According to WC, silicon has a ΔE relative to R-3 of -119.5 meV per atom.

According to PBE+D3, KSbO3 (Pnma) (remark: doubtful: it includes the strain energy of another functional's geometry) has a ΔE relative to R-3 of 161.9 meV per atom.

According to r²SCAN, yttrium scandate (No. 167) has a ΔE relative to R-3 of 55.64 meV per atom.